Simulation summary

## Ag2GaAlO4 (P-6m2)
PET-OMAD-S+D3(BJ) (machine-learned potential) results
modulus of rigidity (Hill average): 52.81 GPa
Hill-averaged Young's modulus: 143.2 GPa
C11: 279.2 GPa
C12: 89.21 GPa
C13: 78.27 GPa
C33: 480.3 GPa

## Mg2Zn5STe6 (R3m)
PET-OMat-S (machine-learned potential) results
modulus of rigidity (Hill average): 17.40 GPa
Hill-averaged Young's modulus: 45.66 GPa
C11: 65.87 GPa
C12: 28.80 GPa
C13: 23.68 GPa
C33: 80.88 GPa

## CdSnAsSb (I212121)
PET-OMAD-S (machine-learned potential) results
modulus of rigidity (Hill average): 20.59 GPa
Hill-averaged Young's modulus: 53.64 GPa
isotropic Poisson ratio (VRH): 0.303
longitudinal sound velocity vl (polycrystalline): 3.564 km/s
transverse acoustic velocity vT in polycrystalline form: 1.896 km/s
Debye temperature ΘD from the average sound velocity: 200.8 K

## Sn2Bi2STe4 (P-3m1)
LDA results
modulus of rigidity (Hill average): 27.19 GPa
Hill-averaged Young's modulus: 67.48 GPa
C11: 86.26 GPa
C12: 23.53 GPa
C13: 30.29 GPa

## Sr2FeAuO6 (R-3)
MACE-MPA-0 (machine-learned potential) results
remark: not the ground state
modulus of rigidity (Hill average): 30.84 GPa
Hill-averaged Young's modulus: 85.66 GPa
C11: 187.2 GPa
C12: 126.4 GPa
C13: 83.90 GPa
C33: 195.8 GPa

## barium aluminum tantalate (Ba2AlTaO6) (Fm-3m)
PBEsol results
modulus of rigidity (Hill average): 104.6 GPa
Hill-averaged Young's modulus: 261.8 GPa
C11: 274.9 GPa
C12: 126.0 GPa
C44: 131.4 GPa

## Lu2NbPO8 (P-42m)
MACE-MPA-0+D3(BJ) (machine-learned potential) results
modulus of rigidity (Hill average): 35.97 GPa
Hill-averaged Young's modulus: 101.0 GPa
highest zone-center phonon frequency of the computed cell: 907.1 cm⁻¹
isotropic Poisson ratio (VRH): 0.404
longitudinal sound velocity vl (polycrystalline): 5.457 km/s
transverse acoustic velocity vT in polycrystalline form: 2.188 km/s

## SrAuGe3 (I4mm)
SevenNet-0 (machine-learned potential) results
modulus of rigidity (Hill average): 8.31 GPa
Hill-averaged Young's modulus: 23.86 GPa
C11: 69.28 GPa
C12: 59.81 GPa
C13: 57.01 GPa
C33: 74.69 GPa